Computed values

| crystal | symmetry | functional | calculated energy gap [eV] |
|---|---|---|---|
| orthorhombic NaBF4 | - | HSE | 10.2 |
| Mg2FeH6 | P-3m1 | r²SCAN | 1.9 |
| NH4IO3 | R3m | r2SCAN+D4 | 3.5 |
| KNaEuTaO5 | P4/nmm | r²SCAN | 0.8 |